formula & system & theory & remark & initial-state Zn 1s core-level shift (CLS) from the mean Zn binding energy in the defect-free film [eV] & defect-induced initial-state shift in the Zn 1s binding energy of the same atom [eV] \\
\hline
amorphous InGaZnO4 of low density (5.24 g/cm³) & Zn atom (bonded to 4 O; 2.65 Å from the defect) at interstitial H (charge -1; as a hydroxyl; nearest metals Zn at 2.5 Å, In at 2.5 Å, In at 2.6 Å, Zn at 2.6 Å and In at 3.6 Å) & r2SCAN & not checked against measurements; a learned potential made the glass; metals trap two of the electrons, and in HSE06 such forms are almost never as stable as charge +1; includes a lasting rearrangement of the glass; without the cell's charged background, about 0.2 eV higher per unit of positive charge; with the core hole its sign may differ & 0.10 & 0.25 \\